Calculated properties

otherwise hydrogen-terminated Si(110) surface, band of the Si-H stretch of SiH bonded to three Si (2 modes per cell) beside the reacting site before the step SiH2Cl2(g) → SiH2Cl* + Cl* (at two bonded surface atoms (bare Si and bare Ge)), cell covering 1.3 square nanometres by PBEsol (remark: not checked against measurements; rough, from few k-points) → absolute IR intensity A per cell (E ∥ surface, both directions summed) 140 km/mol